Compound, Space group, Theory, Result
V5Mo7, C2/m, PET-OMAD-S (machine-learned potential), polycrystalline shear modulus in the Voigt-Reuss-Hill approximation 69.18 GPa; modulus of elasticity (Hill average) 188.1 GPa; Poisson's ratio (Hill) 0.359; longitudinal wave velocity of the polycrystalline aggregate 5.930 km/s; transverse elastic wave velocity in the polycrystal 2.777 km/s; Debye temperature (elastic) 383.6 K
Sc8CdAg3, C2/m, MACE-MPA-0 (machine-learned potential), polycrystalline shear modulus in the Voigt-Reuss-Hill approximation 26.45 GPa; modulus of elasticity (Hill average) 68.23 GPa; highest Gamma-point phonon wavenumber of the calculated cell 187.8 1/cm; Sc2Cd–Sc2Ag mixing energy (I4/mmm endmembers as reference) 6.070 meV per atom; Poisson's ratio (Hill) 0.290; longitudinal wave velocity of the polycrystalline aggregate 4.286 km/s
ScTiCo4Ga6, Amm2, DFT (PBEsol), polycrystalline shear modulus in the Voigt-Reuss-Hill approximation 41.19 GPa; modulus of elasticity (Hill average) 112.2 GPa; highest Gamma-point phonon wavenumber of the calculated cell 334.3 1/cm; ScCo2Ga3–TiCo2Ga3 mixing energy (Cmcm endmembers as reference) 10.04 meV per atom; Poisson's ratio (Hill) 0.362; longitudinal wave velocity of the polycrystalline aggregate 5.069 km/s
Y2ScNiZn2, P2/m, MACE-MPA-0 (machine-learned potential), polycrystalline shear modulus in the Voigt-Reuss-Hill approximation 36.03 GPa; modulus of elasticity (Hill average) 91.97 GPa; Sc3NiZn2–Y3NiZn2 mixing energy (Cmmm endmembers as reference) 25.68 meV per atom; Poisson's ratio (Hill) 0.276; longitudinal wave velocity of the polycrystalline aggregate 4.564 km/s; transverse elastic wave velocity in the polycrystal 2.537 km/s